{"compound": "Na3TeF", "space_group": "Pm-3m", "system": "temperature: 900, bands: hse06, carriers: electrons, doping: 19", "method": "AMSET without the carriers' screening of phonons (r2SCAN's bands fitted to HSE06's, without spin-orbit coupling)", "n-type Seebeck coefficient S (10¹⁹ cm⁻³, 900 K, AMSET) [uV/K]": -268, "maximum n-type power factor at 900 K (AMSET) [μW/(cm K²)]": 1.9, "n-type PF_max at 900 K (AMSET, best axis) [μW/(cm K²)]": 1.9, "ratio of the maximum n-type power factor along the best axis to the worst-axis power factor at the same carrier concentration (AMSET, 900 K)": 1.0, "peak n-type ZT at 900 K with an assumed lattice thermal conductivity": 0.15}